{"compound": "La2Pt4ZnAg3", "space_group": "C222, #21", "method": "r2SCAN", "formation energy [eV atom⁻¹]": -0.68}
{"compound": "TiS3", "space_group": "P21/m", "method": "PBEsol+DMFT", "largest persistent d-electron local moment in the paramagnet [Bohr magnetons]": 0.000, "largest instantaneous d-shell moment m_inst [Bohr magnetons]": 1.487}
{"compound": "ordered In0.2Al0.8Sb0.8As0.2", "space_group": "R3m, #160", "method": "HSE06", "calculated direct band gap [eV]": 0.489, "harmonic average of the effective mass of holes over crystal directions [m_0]": 0.198}
{"compound": "TiRuAl2", "space_group": "Fm-3m", "method": "PBEsol", "min. optical phonon freq. at Γ (imag. as negative) [cm-1]": 145.1}